r²SCAN+rVV10 on r²SCAN geometries gives cleavage through a sheet of interstitial H in the (111) plane of Rh (Fm-3m) (31.98 H per nm² or 2 per primitive cell of the plane, neutral cell, cut between atomic planes 2.19 Å apart) (remark: the guests' form in the crystal is probably only metastable) a change in relaxed work of separation per H atom (bulk-to-surface segregation energy, negative if embrittling) of -0.78 eV and a relaxed (W_sep − W_sep,pure)/W_sep,pure of -75.4 %.